optB86b-vdW run on Sc3BiTe2 (space group Immm), (001) facet, 18.6 Å film finished: N(E) within ~0.2 eV of E_F = 0.821 states/eV per atom
DFT (r2SCAN) run on NbW2 (space group P-3m1), (10-10) facet, 11.7 Å film finished: N(E) within ~0.2 eV of E_F = 0.591 states/eV per atom
HISS run on ScZr5N6 (space group C2/m), (010) surface, 9.6 Å film finished: N(E) within ~0.2 eV of E_F = 0.298 states/eV per atom
MS1 run on CrPd3Au (space group C2/c), (110) surface, 8.6 Å film (remark: not the ground state) finished: N(E) within ~0.2 eV of E_F = 0.756 states/eV per atom, spin polarization near E_F = 46.16 %, maximum spin magnetic moment on a single atom = 3.658 Bohr magnetons
BEEF-vdW run on Cu2Sn3 (space group R-3c) finished: N(E) within ~0.2 eV of E_F = 0.422 states/eV per atom
DFT-LDA run on ZnIn8 (space group I4/mmm), (100) facet, 9.9 Å film (remark: doubtful) finished: N(E) within ~0.2 eV of E_F = 0.462 states/eV per atom
r2SCAN-L run on La3AuGa2 (space group P4/mmm) finished: N(E) within ~0.2 eV of E_F = 0.913 states/eV per atom
MS0 run on La5YAg4 (space group P4/mmm), (110) surface, 10.6 Å film finished: N(E) within ~0.2 eV of E_F = 1.106 states/eV per atom
hybrid DFT (HSE06) run on Y2Ge3 (space group Immm), (001) facet, 4.2 Å film finished: N(E) within ~0.2 eV of E_F = 0.876 states/eV per atom
DFT (r2SCAN) run on AgAl (space group P21/m), (001) facet, 6.6 Å film (remark: doubtful) finished: N(E) within ~0.2 eV of E_F = 0.235 states/eV per atom
DFT (PBEsol) run on LaPdAg2In4 (space group R-3m), (10-10) facet, 5.4 Å film finished: N(E) within ~0.2 eV of E_F = 0.594 states/eV per atom
DFT (PBEsol) run on YCu4As2 (space group P42/mnm), (100) surface, 3.7 Å film finished: N(E) within ~0.2 eV of E_F = 0.450 states/eV per atom
DFT (r2SCAN) run on ScAu3 (space group Pmmn), (001) facet, 5.0 Å film (remark: doubtful) finished: N(E) within ~0.2 eV of E_F = 0.478 states/eV per atom
hybrid DFT (HSE06) run on TiIrAl2, (100) film, about 8 Å thick, with Pt for the outermost Al finished: N(E) within ~0.2 eV of E_F = 0.324 states/eV per atom
hybrid DFT (HSE06) run on Fe5Pt4Pd (space group P4/mmm) finished: N(E) within ~0.2 eV of E_F = 0.417 states/eV per atom, spin polarization near E_F = -50.57 %, maximum spin magnetic moment on a single atom = 3.490 Bohr magnetons
r2SCAN+rVV10 run on BaNi2Ga2 (space group I4/mmm), (100) surface, 8.3 Å film finished: N(E) within ~0.2 eV of E_F = 0.563 states/eV per atom
HLE17 run on HfTiN2 (space group I41/amd), (001) facet, 6.5 Å film (remark: doubtful: the run may have ended in a false, metastable or unconverged electronic or spin state) finished: N(E) within ~0.2 eV of E_F = 0.488 states/eV per atom
DFT (r2SCAN) run on W4Mo2C3 (space group Cm) finished: N(E) within ~0.2 eV of E_F = 0.573 states/eV per atom
DFT (r2SCAN) run on TiNb2Ru3 (space group P-3m1), (10-10) facet, 11.4 Å film finished: N(E) within ~0.2 eV of E_F = 0.741 states/eV per atom
DFT (PBEsol) run on MnFeAl (space group P4/nmm), (100) facet, 4.2 Å film finished: N(E) within ~0.2 eV of E_F = 0.939 states/eV per atom, spin polarization near E_F = -1.88 %, maximum spin magnetic moment on a single atom = 3.223 Bohr magnetons
HSEsol run on Mg2CuNiGe2, (010)-oriented film, about 12 Å thick ({001} on the underlying tetragonal axes), with In for the outermost Mg (remark: doubtful) finished: N(E) within ~0.2 eV of E_F = 0.450 states/eV per atom
TASK run on Mg3Y3Ir2Au, (10-10)-oriented film, about 13 Å thick (on the ordered crystal's own axes), with Sc for the outermost Y finished: N(E) within ~0.2 eV of E_F = 0.551 states/eV per atom
r2SCAN+rVV10 run on Ni3ZnAl2 (space group P4/mmm), (110) facet, 4.1 Å film finished: N(E) within ~0.2 eV of E_F = 0.621 states/eV per atom
SOGGA run on Li2NbF6 (space group P-31m) finished: N(E) within ~0.2 eV of E_F = 1.473 states/eV per atom